r²SCAN run on Au9Ga2Bi (P6/mmm) finished: DOS within ~0.4 eV of EF = 0.284 states/eV per atom
HSEsol+SOC run on (100) BaAl2S4 surface (I422), 3.8 Å film (remark: doubtful: it includes the strain energy of another functional's geometry) finished: specific surface energy = 0.28 J m-2
PET-OMAD-S (machine-learned potential) run on Zr2Ti3NbN6 (Pmm2), neutral V_{N} defect (site 6 of 6), 48-atom cell, from the pure elements finished: defect formation enthalpy ΔHf = 2.25 eV
SevenNet-l3i5 (machine-learned potential) run on (010) CuBSe2 surface (Pna2_1), 3.7 Å film finished: specific surface energy = 0.15 J m-2
r²SCAN+SOC run on (100) SrPtGa3 surface (Cmcm), 9.4 Å film finished: calculated bandgap energy = 0.00 eV
SCAN+rVV10 run on Ru6Pt (R-3m) finished: DOS within ~0.2 eV of EF = 1.047 states/eV per atom
GGA-PBEsol run on Y2LuAu5 (Amm2) finished: compression modulus = 101 GPa
HSE run on (0001) Mg3ZnAl3 surface (P6_3/m), 11.7 Å film finished: calculated bandgap energy = 0.00 eV
GGA-PBEsol run on RbBS3 (P2_1/c), Ba_{Rb} defect, 1 in 8 finished: calculated electronic gap between occupied and empty levels = 0.520 eV
rev-vdW-DF2 run on TaNi2S3 (P2_1/m), sheet, 2 layers finished: DOS within ~0.2 eV of EF = 0.711 states/eV per atom
GGA-PBEsol run on (001) WIr8 surface (I4/mmm), 7.7 Å film finished: E_vac − EF = 5.47 eV
r²SCAN run on (010) HfRhSi surface (Pnma), 7.8 Å film finished: calculated bandgap energy = 0.00 eV